Simulation summary

Hf2Ni4ZnAl(10-10) (space group P-3m1), 3.5 Å thick layer; r2SCAN; work function: 3.76 eV
LuSeO3Cl (space group Pnma); HSE06; computed smallest direct gap: 6.202 eV